DFT results

amorphous InGaZnO4 (cooled at 270 K/ps), O atom (bonded to 2 In and 1 Zn; 3.11 Å from the defect) at an O vacancy holding one H (charge +1; as H on metal; the missing O was bonded to 2 In and 1 Zn; nearest metals Zn at 1.9 Å, In at 2.1 Å, In at 2.3 Å, Ga at 3.2 Å and Ga at 3.3 Å)
functional: r²SCAN
remark: not checked against measurements; a learned potential made the glass; without the cell's charged background, about 0.2 eV higher per unit of positive charge; with the core hole its sign may differ
O 1s XPS binding energy shift (initial-state approximation) referenced to the mean of all O sites in the defect-free film: -0.32 eV
O 1s BE shift (initial state only, same atom, defective minus pristine): 0.18 eV